Simulation summary

formula & space group & method & magnetic moment per atom [μB per atom] \\
\hline
ZnSr$_3$Ba$_4$ & P4/mmm & r²SCAN & 0.0 \\
CuSb$_2$Xe$_4$F$_{20}$ & I-4 & r2SCAN+rVV10 & 0.0 \\